Computed values

## tetragonal La<sub>6</sub>Ge<sub>3</sub>N<sub>2</sub> (space group I4/mmm, #139)
DFT (r2SCAN) results
solar absorptivity of the opaque material: 59 %
daylight transmittance of a 10 nm film: 35 %
hyperbolic spectral bandwidth Δ(ħω): 0.00 eV
mean interband ε″ (800–2500 nm): 15

## NbAs2 (space group C2/m)
DFT (r2SCAN) results
solar absorptivity of the opaque material: 52 %
daylight transmittance of a 10 nm film: 20 %
hyperbolic spectral bandwidth Δ(ħω): 0.00 eV
mean interband ε″ (800–2500 nm): 15

## orthorhombic Cr<sub>5</sub>Ga (space group Cmmm, #65)
DFT (r2SCAN) results
solar absorptivity of the opaque material: 46 %
daylight transmittance of a 10 nm film: 23 %
hyperbolic spectral bandwidth Δ(ħω): 0.00 eV
mean interband ε″ (800–2500 nm): 29

## orthorhombic CaZnSb<sub>2</sub> (space group Pnma, #62)
r²SCAN+rVV10 results
solar absorptivity of the opaque material: 50 %
daylight transmittance of a 10 nm film: 36 %
hyperbolic spectral bandwidth Δ(ħω): 0.00 eV
mean interband ε″ (800–2500 nm): 31

## SrPb2Sb2 (space group R-3m)
r²SCAN+rVV10 results
solar absorptivity of the opaque material: 51 %
daylight transmittance of a 10 nm film: 17 %
hyperbolic spectral bandwidth Δ(ħω): 0.00 eV
mean interband ε″ (800–2500 nm): 6.1

## monoclinic LaAsSe (space group P2<sub>1</sub>/m, #11)
r²SCAN+rVV10 results
solar absorptivity of the opaque material: 63 %
daylight transmittance of a 10 nm film: 42 %
hyperbolic spectral bandwidth Δ(ħω): 0.00 eV
mean interband ε″ (800–2500 nm): 7.8

## tetragonal CuHg<sub>2</sub>GaSe<sub>4</sub> (space group I-42m, #121)
r²SCAN+rVV10 results
solar absorptivity of the opaque material: 69 %
daylight transmittance of a 10 nm film: 46 %
hyperbolic spectral bandwidth Δ(ħω): 0.00 eV
mean interband ε″ (800–2500 nm): 3.3

## trigonal SrYbZn<sub>2</sub>O<sub>2</sub>S<sub>2</sub> (space group P3m1, #156)
DFT (r2SCAN) results
solar absorptivity of the opaque material: 84 %
daylight transmittance of a 10 nm film: 82 %
hyperbolic spectral bandwidth Δ(ħω): 0.00 eV
mean interband ε″ (800–2500 nm): 1.6

## tetragonal NdMnGe (space group P4/nmm, #129)
DFT (r2SCAN) results
solar absorptivity of the opaque material: 50 %
daylight transmittance of a 10 nm film: 25 %
hyperbolic spectral bandwidth Δ(ħω): 0.00 eV
mean interband ε″ (800–2500 nm): 22

## tetragonal Sr<sub>2</sub>CuIO<sub>6</sub> (space group I4/m, #87)
DFT (r2SCAN) results
solar absorptivity of the opaque material: 78 %
daylight transmittance of a 10 nm film: 67 %
hyperbolic spectral bandwidth Δ(ħω): 0.00 eV
mean interband ε″ (800–2500 nm): 5.4

## tetragonal CrMnAs (space group P4/nmm, #129)
DFT (r2SCAN) results
solar absorptivity of the opaque material: 53 %
daylight transmittance of a 10 nm film: 28 %
mean interband ε″ (800–2500 nm): 20

## orthorhombic NaSiP (space group Cmcm, #63)
DFT (r2SCAN) results
solar absorptivity of the opaque material: 71 %
daylight transmittance of a 10 nm film: 74 %
hyperbolic spectral bandwidth Δ(ħω): 0.50 eV
mean interband ε″ (800–2500 nm): 5.1

## cubic Ba<sub>4</sub>CuSb<sub>3</sub>O<sub>12</sub> (space group Im-3m, #229)
DFT (r2SCAN) results
solar absorptivity of the opaque material: 86 %
daylight transmittance of a 10 nm film: 88 %
mean interband ε″ (800–2500 nm): 2.3

## tetragonal Sr<sub>5</sub>Si<sub>3</sub> (space group I4/mcm, #140)
DFT (r2SCAN) results
solar absorptivity of the opaque material: 60 %
daylight transmittance of a 10 nm film: 27 %
hyperbolic spectral bandwidth Δ(ħω): 0.00 eV
mean interband ε″ (800–2500 nm): 6.8

## orthorhombic Ba<sub>2</sub>AuGeSi<sub>2</sub> (space group Fmmm, #69)
DFT (r2SCAN) results
solar absorptivity of the opaque material: 57 %
daylight transmittance of a 10 nm film: 32 %
hyperbolic spectral bandwidth Δ(ħω): 0.00 eV
mean interband ε″ (800–2500 nm): 18

## TmAgGe (space group P-62m)
DFT (r2SCAN) results
solar absorptivity of the opaque material: 50 %
daylight transmittance of a 10 nm film: 24 %
hyperbolic spectral bandwidth Δ(ħω): 0.00 eV
mean interband ε″ (800–2500 nm): 18